Formula	Symmetry	System	Functional	Computed smallest valence-to-conduction band gap at the same k-point [eV]
BaAg2SiO3Se	Cmm2, No. 35	ε_biax = -2% in the (100) plane	revPBE0	2.626
PbSb2O6	Pmma	-	GGA-PBEsol	2.201